* Ga-doped In2O3 (Ia-3, 4.8×10²⁰ cm⁻³, 1.56% of In sites substituted), periodically repeated neutral dopants, site with 6 O neighbors and point symmetry -3, r2SCAN lattice constants of the pristine host, no SOC: TASK on r2SCAN geometries (remark: not checked against measurements; another form is close in energy, and other methods may prefer it) scattering potential of the dopant for conduction electrons (product of cell volume and r.m.s. matrix element, wave vector change 0.54 Å⁻¹, 0.99 eV from the band edge) 14 eV Å³
* an adatom of O on free-standing monolayer 2H-WSe2: hybrid DFT (HSE06) (remark: the same atoms are lower as another defect; such values missed their lab check) (0/1-) thermodynamic transition level above the valence band edge 2.31 eV, (0/1-) thermodynamic transition level below the conduction band edge -0.23 eV, (0/-1) transition level referenced to vacuum -3.16 eV
* NMe2Pr adsorbed on α-cristobalite SiO2(101) with 4.9 single silanols per nm², undissociated, 0.61 molecules/nm²: ωB97M-V//r2SCAN+rVV10 (remark: the same calculation in r2SCAN+rVV10 missed its lab check) E_ad (negative values indicate attraction to the surface) -0.93 eV
* 4H-silicon carbide, H at an interstitial site next to an As-for-Si substitution, 4H polytype, charge +1, spin 1/2, on the quasi-cubic site of Si, about Cs symmetry, nucleus: Si with 4 C at 1.87 Å and 1 H at 1.94 Å, 3.26 Å from the atom with the most spin: hybrid DFT (HSE06) (remark: this charge is never the stable one; the isotropic part lacks core polarization) isotropic part of the ²⁹Si hyperfine tensor -43.6 MHz, A_dip(²⁹Si) (A∥ = A_iso + 2A_dip) -2.87 MHz
* gas-phase reaction TiCl3Br → TiCl3 + Br: a collision-limit estimate on PBE0-D3(BJ) (remark: not checked against measurements) log10(k∞,max/s⁻¹) at 200 °C -16.6, log10(k∞,max/s⁻¹) at 300 °C -10.8, log10(k∞,max/s⁻¹) at 400 °C -6.7
* Zn-Si co-doped wurtzite AlN with 8.33% Zn and 8.33% Si on the cation sites, stress-free, single Al40Zn4Si4N48 special quasirandom structure, collective polarization reversal through the hexagonal-BN-like intermediate: r2SCAN+rVV10 (remark: not checked against measurements) activation barrier for ferroelectric switching 258.6 meV per formula unit, E_reversed − E_initial (dopants fixed in place) 0.7 meV per formula unit, ferroelectric polarization P_s along c, half of the total reversal 2P_s 136.5 μC/cm²
* equilibrium in water between reactants [Cu(C2H8N2)(H2O)]⁺ + C2H8N2 and products [Cu(C2H8N2)2]⁺ + H2O, ligand, in any protonation state: ethylenediamine: ωB97M-V/C-PCM//B3LYP-D4 with no outer waters (remark: the same calculation in ωB97M-V/SMD missed its lab check) decadic logarithm of the complexation constant at 25 °C 9.5
* amorphous HfO2 with 6.7×10¹⁴ OH/cm², reaction O-H* + HfCp(NMe2)3 → O-Hf(C5H5)(NMe2)2* + HNMe2 (HfCp(NMe2)3 = (cyclopentadienyl)tris(dimethylamido)hafnium) at a full inhibitor layer of butyltrihydroxysilane (bound by Si(nBu)(OH)3 + OH* → SiC4H11O3* + H2O; 4.2 per nm²), 1.19 nm² supercell: optB88-vdW//r2SCAN+rVV10 (remark: not checked against measurements; from a constrained structure, not a true saddle; one patch of a glass that a learned potential made; the reference layer relaxed to a lower form) transition-state level, with the zero of energy at the separated reactants 6.23 eV, activation barrier from the adsorbed state 7.33 eV, TS energy on the inhibited surface relative to that on the uninhibited surface, each at its best site 7.97 eV
* the gas-phase dissociation Hf(SiMe3)Cl3⁻ → Hf(SiMe3)Cl2 + Cl⁻: ωB97M-V//ωB97X-D3(BJ) (remark: not checked against measurements) 0 K dissociation energy 3.10 eV
* the gas-phase reaction TeMe(nPr) → TeMe + nPr: PBE0-D3(BJ) Te-C bond length to the leaving ligand in the reactant 2.151 Å, total Wiberg-Mayer bond order to the dissociating ligand 0.97, relaxed force constant of the cleaved bond, before cleavage 205 N/m, Bader charge of the leaving ligand in the reactant -0.19 e, bond snapping energy (electronic, unrelaxed fragments) 277 kJ/mol
* β-silicon nitride (#176), V_Si, charge state -4, free-carrier scattering neglected, defect concentration 1 × 10²⁰ cm⁻³: HSE06 (partly with r2SCAN force constants) + T-matrix and Boltzmann transport (remark: the same calculation in r2SCAN missed its lab check on dopants that give free carriers; the defect's scattering is probably a little low; this method makes the pure crystal's conductivity far too high; a lower structure may have been missed; this charge state may not be the stable one) mean defect scattering rate of 2 THz phonons 1.3 ns⁻¹, mean defect scattering rate of 3 THz phonons 17 ns⁻¹, mean defect scattering rate of 4 THz phonons 25 ns⁻¹, mean defect scattering rate of 6 THz phonons 250 ns⁻¹, mean defect scattering rate of 8 THz phonons 240 ns⁻¹, mean defect scattering rate of 12 THz phonons 190 ns⁻¹
* layered hexagonal (held flat) GaN with Zn on 12.5% of the cation sites and Ti on 12.5% of the cation sites, stress-free, one quasi-random Ga36Zn6Ti6N48 cell: DFT-PBEsol (remark: not checked against measurements) unit-cell edge length a 3.333 Å, cell parameter c 4.663 Å
* an antiparallel bilayer of GaS in AbbA AccA stacking, sites lettered from the bottom, anions in capitals: r2SCAN+rVV10 (remark: not checked against measurements) energy relative to AbbA BaaB stacking 63.35 meV per unit cell, interlayer gap Δz between the interfacial atomic planes 3.814 Å
* fluorine substituting for oxygen in amorphous indium gallium zinc oxide (In:Ga:Zn = 3:2:1), O site with Ga–O = 1.82 Å, Zn–O = 1.88 Å and In–O = 2.14 Å before defect formation: DD-PBE0 (remark: a learned potential made the glass; not checked against measurements; one site in one model) reaction energy for filling the oxygen vacancy with ½F2 (charge state 0 → +1, Fermi level at the CBM, negative if favorable) -4.19 eV, reaction energy for filling the oxygen vacancy with ½F2 (charge state +2 → +1, Fermi level at the CBM, negative if favorable) -4.89 eV
* the aqueous cleavage of the Y-O bond of YCl2(H2O)-OY(OH)2(H2O) (a cluster model of Y2O3) by acid hydrolysis with H3O⁺, 3 further explicit waters, etchant at 1 mol/L, hydrolysis: r2SCAN-D4/SMD//B3LYP-D4 (remark: this method missed its lab check; the metal has fewer neighbors than in many solids, so may react far more easily than its film; the metal may hold too few waters; ωB97M-V's barriers on metals are below measured ones; forms with a further bridge, which can be much lower, were left out) effective activation Gibbs energy at 25 °C (maximum rise above the lowest preceding minimum, reactants included) 50.3 kJ/mol, log10 of the per-bond transition state theory rate in s⁻¹ at 25 °C in 1 M etchant 4.0
* SiH2Cl2 surface species on ScSi(010) with Sc and Si in the topmost layer (axis lengths c < a < b): detailed balance with unit sticking on RPBE//rev-vdW-DF2 (remark: the same calculation in rev-vdW-DF2 missed its lab check on binding energies; some starts fell apart, so it may be short-lived) log10(k_des/s⁻¹) at 200 °C -0.3, log10(k_des/s⁻¹) at 300 °C 2.5, log10(k_des/s⁻¹) at 400 °C 4.4
* H_i point defect near the interface of a-HfO2 on a-InGaZnO4, on the a-HfO2 side, 5.2 Å from interface 1, bonds: 1 O at charge +1, 2 Hf at charge -1: DFT (r2SCAN) (remark: one site in one model; one charge is only metastable; not converged with the cell's size; the same calculation in HSE06 missed its lab check) Fermi level above the amorphous InGaZnO4 VBM at which charge states +1 and -1 have equal formation energy 3.24 eV
* CHCHC(a) → CHC(a) + CH(a) on the ruthenium (10-11) surface: rev-vdW-DF2 (remark: not checked against measurements) ΔE_rxn (species adsorbed separately) -0.67 eV
* ferroelectric LiNbO3 (R3c), interstitial B, in the growth that favours it most, with chemical potentials relative to the elements of -1.21 eV for B: r2SCAN with HSE06 band edges (remark: a lower state may be missing; not checked against measurements) defect formation energy of the +3 charge state for E_F at the valence band edge -9.97 eV, defect formation energy of the +1 charge state for E_F at the valence band edge -1.36 eV, defect formation energy of the -1 charge state for E_F at the valence band edge 8.52 eV, formation energy with the Fermi level at midgap -2.43 eV
* gas-phase reaction Sn(OEt)4 + HF → SnF(OEt)3 + EtOH: PBE0-D3(BJ) (remark: not checked against measurements) ΔH_298K for the reaction -27.6 kJ/mol, entropy of reaction at 298 K and 1 bar 43 J/(mol K)
* an isolated pair of neutral Ga and Ge atoms, lowest electronic state found, head-on collision, by centre-of-mass energy: scalar-relativistic Hartree-Fock (remark: not checked against measurements) turning-point distance for a collision energy of 1000 eV 0.575 Å, turning-point distance for a collision energy of 3000 eV 0.4003 Å
* gas-phase dissociative electron attachment e⁻ + Ti(C5Me5)(OMe)2 → Ti(OMe)2⁻ + C5Me5: ωB97M-V//ωB97X-D3(BJ) (remark: not checked against measurements) thermochemical onset at 0 K 3.31 eV
* gaseous Cu(nacnac)(CO), name: carbonyl(N,N'-dimethyl-2,4-pentanediiminato)copper: ωB97X-D3(BJ) net atomic charge of copper in the Hirshfeld scheme 0.39 e, Hirshfeld charge on the N,N'-dimethyl-2,4-pentanediiminato ligand -0.33 e, Hirshfeld charge of the carbonyl ligand -0.06 e
* orthorhombic nickel monosilicide (NiSi) (#62), suspended (010)-oriented film, 0.67 nm in thickness,, 4-atomic-layer slab, ordered F adsorption on the top side at a coverage of 3.5 × 10¹⁴ atoms/cm², conduction along [001] at 300 K: RPBE on rescaled r2SCAN geometries (remark: not checked against measurements) ballistic conductance per unit width 3.00 G₀/nm, specific ballistic conductance G_b/A 0.343 ×10¹⁵ S/m², ratio of ballistic conductance per cross-sectional area to that of the bulk 0.699, conductivity ratio σ/σ_bulk assuming equal, constant relaxation times 0.346, fraction of the adsorbate-free film's ballistic conductance along the same lattice direction 0.751
* gas-phase ion-pair formation e⁻ + Al(C5Me5)Me2 → Al(C5Me5)Me⁺ + CH3⁻ + e⁻: PBE0-D3(BJ)//ωB97X-D3(BJ) (remark: not checked against measurements) thermochemical onset at 0 K 7.81 eV
* amorphous GaZnO_x (Ga/Zn = 1/1), O atom (bonded to 1 Ga and 3 Zn at 1.84 to 2.21 Å), undefected host, quenched structure no. 1: LAK on r2SCAN geometries (remark: such values missed their lab check; a learned potential made the glass) ¹⁷O QCC (C_Q) -2.00 MHz
* gas-phase reaction AsH2(NMe2) → AsH + HNMe2: transition-state theory on CCSD(T)//PBE0-D3(BJ) (remark: not checked against measurements; the products need a change of spin) log10[k∞(200 °C)/s⁻¹] -6.1, log10[k∞(300 °C)/s⁻¹] -2.7, log10[k∞(400 °C)/s⁻¹] -0.3
* isolated neutral Fe–Au diatomic system, most stable electronic state found: scalar-relativistic r2SCAN energy of the HOMO with the atoms 0.35 Å apart -3.99 eV, energy of the HOMO with the atoms 0.4 Å apart -5.00 eV, energy of the HOMO with the atoms 0.45 Å apart -5.05 eV, energy of the HOMO with the atoms 0.5 Å apart -5.03 eV, energy of the HOMO with the atoms 0.6 Å apart -4.84 eV, energy of the HOMO with the atoms 0.7 Å apart -4.43 eV
* amorphous Al2O3 with 7.2 OH per nm², reaction OH* + PhCOOH → C7H5O2* + H2O (PhCOOH = benzoic acid), 1.11 nm² cell: r2SCAN+rVV10 (remark: not checked against measurements; one patch of a glass that a learned potential made; other bonds change too; the slab has a lower form) ΔE_r for non-interacting reactants going to non-interacting products -0.80 eV, desorption energy E_des of the gas-phase product 0.47 eV
* cubic copper (Cu) (#225), interstitial B paired with Ti substituting for Cu, supercell of 108 sites, pair distance 4.09 Å, 1 shared host neighbour, B with 6 neighbouring Cu: RPBE on rescaled r2SCAN geometries (remark: not checked against measurements; the lone B has another site of nearly the same energy) binding energy of the complex (positive if association is favoured) 0.006 eV
* amorphous Ta2O5 with 4.7 OH per nm², MoOF4 adsorbed, 1.27 nm² cell: optB88-vdW//r2SCAN+rVV10 (remark: not checked against measurements; includes a surface proton's move; one patch of a glass that a learned potential made; the slab has a lower form) energy of molecular adsorption, with negative values meaning bound -1.70 eV
* amorphous In-Zn oxide (In:Zn = 1:1), In atom (neighbours O at 2.08, 2.14, 2.16, 2.17 and 2.19 Å; H at 2.43 Å; nearest metal Zn at 3.05 Å; 2.43 Å from the defect) at interstitial H (charge 0; as H on metal; nearest metals Zn at 1.7 Å, Zn at 1.8 Å, In at 2.4 Å, Zn at 3.2 Å and In at 3.3 Å): HSE06 on r2SCAN geometries (remark: a learned potential made the glass; the structure isn't a minimum in HSE06; this method's Ga and In couplings were 30 to 70% too small in two measured radicals; the isotropic part lacks core polarization; this form is never the stable one in HSE06) A_iso(¹¹⁵In) -57.0 MHz, smallest-magnitude principal value of the ¹¹⁵In hyperfine tensor -54.5 MHz, principal value of A(¹¹⁵In) with the second-largest magnitude -58.0 MHz, largest-magnitude principal value of the ¹¹⁵In hyperfine tensor -58.6 MHz